With optB86b-vdW, we obtain for In substituting for Sn in SnWO5 [C2] (1 in 4) a net magnetic moment of the simulation cell (spin only) of 1.001 μ_B and a largest local magnetic moment (spin contribution) of 0.578 μ_B.